DFT results

## a free-standing (101) film of 8 cation layers cut from polar orthorhombic (Pca21) ZrO2, polar axis c, with 3 × (O replaced by NH) on each face per 37 Å² cell, faces named by its polarization as cut
r²SCAN+rVV10 results
remark: not checked against measurements; the film left that phase as it relaxed, and what it became depends on the search
mean metal–NH distance for NH bonded to 3 metal atoms at the negative polar face: 2.26 Å
average Bader charge of NH coordinated to 3 cations on the negatively polarized surface: -1.21 e
mean metal–NH2 distance for NH2 bonded to 2 metal atoms at the negative polar face: 2.43 Å
average Bader charge of NH2 coordinated to 2 cations on the negatively polarized surface: -0.69 e
mean bond distance from O to its 3 nearest-neighbor cations at the surface the polarization points away from: 2.13 Å
average Bader charge of O bonded to 3 cations at the negative polar face: -1.33 e

## free-standing wurtzite (P6_3mc) AlN(10-10) slab with 6 cation layers, 2×1 cell, with 4 H2O taken up on each face per 31 Å² cell
r²SCAN+rVV10 results
remark: not checked against measurements
mean bond length of NH bound to 3 cations (inside the film): 1.89 Å
mean Bader charge of NH bound to 3 cations (inside the film): -1.62 e
mean bond length of O bound to 3 cations (inside the film): 1.81 Å
mean Bader charge of O bound to 3 cations (inside the film): -1.69 e

## a free-standing (011) film of 8 cation layers cut from polar orthorhombic (Pca21) HfO2, polar axis c, with 3 × (O replaced by NH) on each face per 37 Å² cell
r²SCAN+rVV10 results
remark: not checked against measurements
mean metal–NH distance for NH bonded to 3 metal atoms at the negative polar face: 2.26 Å
average Bader charge of NH coordinated to 3 cations on the negatively polarized surface: -1.20 e
mean metal–NH2 distance for NH2 bonded to 2 metal atoms at the negative polar face: 2.33 Å
average Bader charge of NH2 coordinated to 2 cations on the negatively polarized surface: -0.64 e
mean bond distance from O to its 3 nearest-neighbor cations at the surface the polarization points away from: 2.15 Å
average Bader charge of O bonded to 3 cations at the negative polar face: -1.32 e